{"compound": "perovskite BaTiO3 with 7 Sn for Ti in 8 formula units", "system": "one quasi-random cell, stress-free", "method": "HSE06 on r2SCAN+rVV10 geometries", "remark": "not checked against measurements", "ΔEf w.r.t. 0.125 BaTiO3 + 0.875 BaSnO3 (both perovskite) [meV per formula unit]": 5.5}